DFT results

When a sheet of Ag2BrCl3 (Pm) (5 layers) is calculated with HSE06+D3(BJ), the average DOS within approximately ±0.2 eV of the Fermi level is 0.655 states/eV per atom. When a neutral vacant Nb site (next to 1 Ge, 7 Mo and 6 Nb) in monoclinic Nb6Mo5Ge (C2/m, monoclinic) (periodic cell with 24 atoms) is calculated with DFT-r2SCAN, the average outward relaxation of the first-neighbor shell around the defect is -0.022 angstrom and the max. displacement of host atoms is 0.118 angstrom. When hexagonal Bi2Si3O9 (P6_3/m, hexagonal) is calculated with RS-DDH, the theoretical width of the largest electronic gap close to EF is 6.252 eV and the theoretical energy gap between occupied and unoccupied states is 6.252 eV. We ran PBEsol+DMFT on the (100) surface plane of orthorhombic Y2Ni2Ga (Immm, orthorhombic) (4.1 Å thick film) and found that its theoretical band gap Eg is 0.0 eV. When P substituting for S in rhombohedral KScS2 (R-3m, rhombohedral) (1 of 14 replaced) is calculated with DFT-r2SCAN, the cell parameter a is 3.853 angstrom, the lattice constant c is 21.66 angstrom, the average bond length at the dopant site (3 nearest neighbors) is 2.648 angstrom and the relative change in volume per atom is 0.931 %. When tetragonal TaIrAl2 (P4/mmm, tetragonal) is calculated with WC, the average DOS within approximately ±0.4 eV of the Fermi level is 0.269 states/eV per atom. We ran DFT-r2SCAN on Co substituting for Ti in TiO2-II (1 of 8 replaced) and found that its net μ_spin per cell is 5 Bohr magnetons and its highest spin moment of any atom is 3.153 Bohr magnetons. When a neutral Cl interstitial in RbCrCl3 (P-1) (30-atom cell, from the pure elements) is calculated with r2SCAN+rVV10 (remark: not the ground state; doubtful: it includes the strain energy of another functional's geometry), the E_f is -1.4 eV. We ran PBEsol+DMFT on the (100) surface of Hf2TiCrN4 (I-4m2) (6.6 Å film) and found that its maximum long-time d-shell magnetic moment in the paramagnetic phase is 3.929 Bohr magnetons and its highest instantaneous on-site magnetic moment of the d electrons is 4.057 Bohr magnetons. When a neutral Si vacancy in PtGaSi (F-43m) (48-atom cell, from the pure elements) is calculated with SevenNet-0 (machine-learned potential), the E_f is 0.5 eV. We ran PET-OMAD-S (machine-learned potential) on tetragonal Na2CuCaYS4 (P-42m, tetragonal) and found that its mean atomic volume is 25 Å³/atom. When a (110) film of TiTa2Ru4Al (about 9 Å thick, with Ga for the outermost Al) is calculated with DFT-r2SCAN, the work function is 4.6 eV. We ran DFT-r2SCAN on Sb substituting for Si (site 2 of 3) in cubic Fe11Si5 (Pm-3m, cubic) (x_Sb = 20%) and found that its average DOS within approximately ±0.4 eV of the Fermi level is 0.625 states/eV per atom, its spin polarization near EF is -40.21 %, its net μ_spin per cell is 23.92 Bohr magnetons and its highest spin moment of any atom is 2.868 Bohr magnetons. When a neutral vacant Nb site in rhombohedral NbWTi2C4 (R-3m, rhombohedral) (32-atom cell, μi = μi(pure element)) is calculated with DFT-r2SCAN, the E_f is 6.1 eV. When the neutral In self-interstitial in tetragonal PdIn6 (P4/mmm, tetragonal) (in the palladium-rich limit, using a cell of 28 atoms) is calculated with SevenNet-0 (machine-learned potential), the E_f is 0.7 eV. When the (100) surface plane of orthorhombic GaAlN2 (Pca2_1, orthorhombic) (13.6 Å thick film) is calculated with DFT-r2SCAN, the mean nearest-neighbor separation is 1.860 angstrom, the film thickness t from the outermost nuclear positions is 11.74 angstrom and the minimum nearest-neighbour distance is 1.761 angstrom.